1. a-In-Ga-O (cation ratio In:Ga = 1:2), O atom (bonded to 1 In and 2 Ga; 3.29 Å from the defect) at interstitial H (charge -1; as a hydroxyl; nearest metals Ga at 2.3 Å, Ga at 2.4 Å, Ga at 2.6 Å, Ga at 3.0 Å and In at 3.3 Å): r2SCAN (remark: such values missed their lab check; a learned potential made the glass; metals trap two of the electrons, and in HSE06 such forms are almost never as stable as charge +1) ¹⁷O quadrupole coupling C_Q (eQV_zz/h) 4.54 MHz, η (EFG) 0.74
2. near-surface O out-diffusion in tetragonal WSi2(112) (Si-terminated), the most weakly bound atom of an adsorbed layer of 4.8 O atoms/nm² (4 per cell), with the others left on the surface, from its most stable site up to 2.15 Å deep to that on the surface: BEEF-vdW on rescaled rev-vdW-DF2 geometries (remark: not checked against measurements; a lower route may have been missed; the saddle leads to a state with another adatom moved; not the effective barrier, as the route passes a lower minimum that would trap the atom) E_TS − E_IS without zero-point energy 0.28 eV
3. bare Cu(111), Co atom (in C11H10Co2O5; bonded to 5 C, and to Cu of the surface) of the adsorbed product of the step CCTBA → CO* + C11H10Co2O5* (CCTBA dissociates at its Co-C bond), coverage 1.14 per nm²: r²SCAN on r²SCAN+rVV10 geometries (remark: the product may have lower forms) Bader atomic charge q(Co) in the electronic ground state 0.50 e, atoms-in-molecules (AIM) charge on Co with the core vacancy present and its charge counted 0.39 e, Bader electrons gained by the adsorbate upon core-hole creation (overestimates the charge transfer) 0.92
4. Si(100)-(2×1), with one H on each dimer atom, band of the C-C stretch of CH bonded to two C (mixed with the Si-C stretch of C bonded to two C and Si; bend of CH bonded to two C; the 4th highest in wavenumber of 4 such; one mode per cell) at the reacting site after the step Si-H* + SiPh(OMe)3 → Si-SiPh(OMe)2* + MeOH, 1.2 nm² cell: r²SCAN+rVV10 (remark: the product may have lower forms) harmonic normal-mode frequency 1136 cm-1